Computed values

Task: estimate the r²SCAN+D3(BJ) result for a neutral O vacancy (site 2 of 4) in MgCu2P2O8 (C2) (52-atom cell).
Answer: calculated largest gap near EF 2.432 eV and calculated energy separation between the highest filled and lowest empty states 0.384 eV